Calculated properties

PBE+D3(BJ) predicts that SnPtSe4 (space group P2/m, No. 10) has a density of 7.778 g/cm³, a mean NN distance of 2.567 angstrom, a lattice parameter a of 5.347 angstrom, a b of 3.820 angstrom, a c of 6.583 angstrom and a lattice parameter β (conventional cell) of 90.94 deg.

DFT (PBEsol) gives GeTaP2Cl (space group Ima2, No. 46) a density of 5.606 g/cm³, a mean NN distance of 2.373 angstrom, a lattice parameter a of 9.857 angstrom, a b of 6.411 angstrom, a c of 6.581 angstrom and a mean bond length between the Ge site and its 3 nearest neighbours of 2.613 angstrom.

DFT (r2SCAN) predicts that IrPdSi2 (space group Pmn21, No. 31) has a density of 10.15 g/cm³, a mean NN distance of 2.397 angstrom, a lattice parameter a of 3.510 angstrom, a b of 5.447 angstrom, a c of 6.070 angstrom and a mean bond length between the Pd site and its 10 nearest neighbours of 2.653 angstrom.

DFT (PBEsol) gives RuVO4 (space group Cmmm) a density of 6.040 g/cm³, a mean NN distance of 1.902 angstrom, a lattice parameter a of 6.514 angstrom, a b of 6.611 angstrom, a c of 2.758 angstrom and a mean bond length between the V site and its 6 nearest neighbours of 1.892 angstrom.

DFT (PBEsol) predicts that Pd2GeSi (space group P21, No. 4) has a density of 8.741 g/cm³, a mean NN distance of 2.481 angstrom, a lattice parameter a of 4.964 angstrom, a b of 4.708 angstrom, a c of 5.129 angstrom and a lattice parameter β (conventional cell) of 96.41 deg.

PBE+D3(BJ) predicts that K2AuF5 (space group Cmcm, No. 63) has a density of 3.368 g/cm³, a mean NN distance of 2.153 angstrom, a lattice parameter a of 5.202 angstrom, a b of 12.25 angstrom, a c of 11.46 angstrom and a mean bond length between the K site and its 3 nearest neighbours of 2.587 angstrom.

DFT (PBEsol) predicts that Hg4Te2SeS (space group Cm, No. 8) has a density of 7.176 g/cm³, a mean NN distance of 2.498 angstrom, a lattice parameter a of 12.47 angstrom, a b of 7.134 angstrom, a c of 6.985 angstrom and a lattice parameter β (conventional cell) of 119.5 deg.

DFT (PBEsol) predicts that SnCN2H5Cl3 (space group Amm2, No. 38) has a density of 2.366 g/cm³, a mean NN distance of 1.547 angstrom, a lattice parameter a of 5.950 angstrom, a b of 8.288 angstrom, a c of 7.689 angstrom and a first-shell ⟨d⟩ at the Cl site of 2.804 angstrom.